{"formula": "Sc3Cu2Ga7", "sg": "#166", "xc": "r2SCAN meta-GGA", "absorption of a small sphere in water (400 to 700 nm) [μm²/μm³]": 9.7, "absorption of a small sphere in water (700 to 1350 nm) [μm²/μm³]": 3.7}
{"formula": "Sc6Ni5Ag", "sg": "#65", "xc": "r2SCAN meta-GGA", "absorption of a small sphere in water (400 to 700 nm) [μm²/μm³]": 21, "absorption of a small sphere in water (700 to 1350 nm) [μm²/μm³]": 10}
{"formula": "TiWC2", "sg": "#166", "xc": "r2SCAN meta-GGA", "absorption of a small sphere in water (400 to 700 nm) [μm²/μm³]": 16, "absorption of a small sphere in water (700 to 1350 nm) [μm²/μm³]": 5.7}
{"formula": "ScMgRh4In2", "sg": "#123", "xc": "r2SCAN meta-GGA", "absorption of a small sphere in water (400 to 700 nm) [μm²/μm³]": 16, "absorption of a small sphere in water (700 to 1350 nm) [μm²/μm³]": 5.0}
{"formula": "Au2InSn", "sg": "#6", "xc": "r2SCAN meta-GGA", "absorption of a small sphere in water (400 to 700 nm) [μm²/μm³]": 9.2, "absorption of a small sphere in water (700 to 1350 nm) [μm²/μm³]": 1.8}
{"formula": "Ba3Ga2Pb2", "sg": "#71", "xc": "r2SCAN meta-GGA", "absorption of a small sphere in water (400 to 700 nm) [μm²/μm³]": 15, "absorption of a small sphere in water (700 to 1350 nm) [μm²/μm³]": 4.3}
{"formula": "BaPt2ZnAl", "sg": "#119", "xc": "r2SCAN meta-GGA", "absorption of a small sphere in water (400 to 700 nm) [μm²/μm³]": 23, "absorption of a small sphere in water (700 to 1350 nm) [μm²/μm³]": 5.4}
{"formula": "UCoAl", "sg": "P-62m", "xc": "r2SCAN meta-GGA", "absorption of a small sphere in water (400 to 700 nm) [μm²/μm³]": 11, "absorption of a small sphere in water (700 to 1350 nm) [μm²/μm³]": 3.4}